First-principles data

- GeFCl + H₃C–SiH₃ insertion reaction: ωB97M-V (PySCF) ΔEST of the inserting species 320.00 kJ mol⁻¹